DFT results

Task: estimate the r²SCAN+U result for the TlBa2FeO5(1 1 2) surface (Cmc2_1).
Answer: E_surf 0.75 J/m²

Q: What does r²SCAN+rVV10 give for the BiSc3S6(0 1 3) surface (Fdd2)?
A: The E_surf is 0.65 J/m².

Q: What does r²SCAN give for the (1 0 1) face of schiavinatoite (NbBO4)?
A: The E_surf is 0.90 J/m².

Q: What does r²SCAN give for the (010) surface of KBa3Bi4O12 (Pmm2)?
A: The E_surf is 0.62 J/m².

Task: estimate the r²SCAN result for the ordered CuIn0.5Al0.5SeS(0 1 0) surface (P1).
Answer: E_surf 0.46 J/m²

Q: What does r²SCAN+rVV10 give for the MgGa2Te4(2 1 1) surface (I-4)?
A: The E_surf is 0.52 J/m².

Q: What does r²SCAN give for the (001) surface of alpha-PbO2-type GeO2 (Pbcn)?
A: The E_surf is 1.53 J/m².

Q: What does r²SCAN give for the BaLa2ZnO5(1 0 1) surface (I4/mcm)?
A: The E_surf is 1.05 J/m².

Q: What does r²SCAN give for the La3Bi2Se(10-13) surface (P-3m1)?
A: The E_surf is 0.63 J/m².

Q: What does r²SCAN give for the CaHg2(10-11) surface (P6/mmm)?
A: The E_surf is 0.62 J/m².

Q: What does r²SCAN give for the La4MgTi3O12(1 0 0) surface (P-1)?
A: The E_surf is 1.28 J/m².

Task: estimate the r²SCAN result for the (01-12) face of DyAl3(BO3)4 (dysprosium aluminium borate) (R32).
Answer: E_surf 1.32 J/m²

Q: What does r²SCAN give for the Ba11Cd8Bi14(2 0 1) surface (C2/m)?
A: The E_surf is 0.48 J/m².

Q: What does r²SCAN give for the (001) surface of Ca2La2In2N (I4/mmm)?
A: The E_surf is 0.27 J/m².

Task: estimate the r²SCAN result for the Hf4GaN2(10-13) surface (P6_3/mmc).
Answer: E_surf 2.02 J/m²

Q: What does r²SCAN give for the SrLu2S4(1 0 1) surface (Pnma)?
A: The E_surf is 0.82 J/m².

Task: estimate the r²SCAN+rVV10 result for the (0001) surface of Ba3(PO4)2 (R-3m).
Answer: E_surf 0.60 J/m²

Q: What does r²SCAN+rVV10 give for the (001) surface of GdNiSi3 (Cmmm)?
A: The E_surf is 1.95 J/m².

Task: estimate the r²SCAN result for the (2-1-12) surface of Fe2Ni7 (P-31m).
Answer: E_surf 2.35 J/m²

Task: estimate the r²SCAN result for the Mn3Co3Ga2(01-18) surface (R3m).
Answer: E_surf 2.04 J/m²

Task: estimate the r²SCAN+rVV10 result for the BiAl2Se4(1 0 0) surface (P4/nnc).
Answer: E_surf 0.36 J/m²

Task: estimate the r²SCAN result for the Ba2Nb2O7(1 0 0) surface (P-1).
Answer: E_surf 0.45 J/m²

Task: estimate the r²SCAN result for the Cs2SnGe3O9(10-10) surface (P6_3/m).
Answer: E_surf 0.97 J/m²

Task: estimate the r²SCAN result for the Ti5CuBi3(11-20) surface (P6_3/mcm).
Answer: E_surf 1.17 J/m²

Q: What does r²SCAN give for the Ba8La(0 0 1) surface (I4/mmm)?
A: The E_surf is 0.32 J/m².

Q: What does r²SCAN give for the (110) surface of Ti4Ir3 (I4/mmm)?
A: The E_surf is 2.07 J/m².

Q: What does r²SCAN+rVV10 give for the Ba3IrN3(10-11) surface (P6_3/m)?
A: The E_surf is 0.76 J/m².

Q: What does r²SCAN give for the LiY6Ni2(0 1 1) surface (Immm)?
A: The E_surf is 1.00 J/m².

Q: What does r²SCAN give for the (110) surface of V3InN (Pm-3m)?
A: The E_surf is 2.17 J/m².

Q: What does r²SCAN give for the (11-1) surface of Ni3Cu13 (C2/m) (no spin)?
A: The E_surf is 1.71 J/m².

Task: estimate the r²SCAN result for the Ba4SnSb(0 0 1) surface (I4mm).
Answer: E_surf 0.42 J/m²

Q: What does PBEsol give for the V3Fe(3 1 0) surface (Pm-3n) (non-spin-polarized)?
A: The E_surf is 3.38 J/m².